MgFeGeVO6 (space group P1) by r²SCAN+U → largest atomic magnetic moment 3.39 μB, saturation magnetisation μ_0M_s 0.00 T, E(lowest non-FM order) − E(FM) -11 meV per magnetic atom
L-SbOF by r2SCAN → bulk modulus 17 GPa
ZrO(NO3)2 (space group P-1) by r²SCAN+rVV10 → cell volume per atom 11.9 Å³ per atom
LaNiInRuO6 (space group P2/c) by r²SCAN+U → formation energy from the elements -2.05 eV atom⁻¹
PbTiSe3 (space group Pnma), start: HSE06 by G0W0 from HSE06 with spin-orbit coupling → calculated electronic band gap 0.84 eV
Bi2Mg10Te7 (space group P21) by HSE06 → calculated electronic band gap 2.01 eV
NaLi7I8 (space group Fm-3m), (311) surface by r2SCAN → specific surface energy 0.17 J/m^2
Ni2P (space group P-62m) by the RPA on two polymorphs (on r²SCAN's orbitals) → RPA total-energy difference with respect to the other phase (positive if this one is higher) -39 meV/atom